crystal	case	method	result
Ce-doped zinc-blende Zn0.67Mg0.33O (4.17% of cation sites) with 4.17% compensating cation vacancies	zero external stress, random alloy modelled by one Zn28Mg16Ce2O48 SQS	r²SCAN+rVV10	effective number of nearest neighbors of Zn 4.0; mean Zn bond length 1.969 Å; effective number of nearest neighbors of Mg 4.0; mean Mg bond length 1.958 Å; effective number of nearest neighbors of Ce 4.6; mean Ce bond length 2.198 Å
zinc blende Zn0.67Mg0.33O with Ge on 4.17% of the cation sites and compensating vacancies on 4.17% of the cation sites	stress-free, one quasi-random Zn28Mg16Ge2O48 cell	r²SCAN+rVV10	effective number of nearest neighbors of Zn 3.9; mean Zn bond length 1.961 Å; effective number of nearest neighbors of Mg 3.9; mean Mg bond length 1.956 Å; effective number of nearest neighbors of Ge 4.0; mean Ge bond length 1.773 Å